transition-state theory on optB88-vdW//r2SCAN+rVV10 (no better than guessing on published processes) run on bare Mo(110) versus amorphous SiO2 with 4.1 OH per nm², initial uptake of Si(NCO)4 with no inhibitor, precursor at 10 Pa (remark: r2SCAN+rVV10 missed its lab check on sticking probabilities; first steps on ideal surfaces, not a film's selectivity; one patch of a glass that a learned potential made; the reference surface relaxed to a lower form; the slab has a lower form; this approach missed its lab check on selectivity; uptake on Mo(110) may be too high) finished: log10 of the uptake rate on Mo(110) over that on SiO2 (150 °C) = 9.3, log10 of the uptake rate on Mo(110) over that on SiO2 (250 °C) = 9.1, log10 of the uptake rate on Mo(110) over that on SiO2 (350 °C) = 8.8